Computed values

Calculations on LaYFe₂CSi₂ (Cm, monoclinic) with DFT-LDA (remark: doubtful: it includes the strain energy of another functional's geometry) yield an energy of mixing from Y2Fe2CSi2 and La2Fe2CSi2 in the C2/m structure of 30.45 meV/atom.